First-principles data

At the r2SCAN on r2SCAN+rVV10 geometries level, an N atom (bonded to 2 C and Mo, and to Si of the surface) of intact adsorbed Mo(NMe2)4 on non-crystalline Si₃N₄ functionalized with NH₂ at 4.3 groups/nm² and NH at 4.3 groups/nm² (coverage 0.86 per nm²) (remark: one small patch, and a learned potential made the glass; the surface is metastable, as it has a lower form; partly dissociated, with a bond stretched by over 18%; a bond of the surface opens) shows a Bader charge of N (ground state) of -1.50 e, a Bader charge of N (with the core hole, counting its charge) of -1.33 e and an adsorbate's gain of Bader electrons with the core hole (which overstates the charge transfer) of 0.16.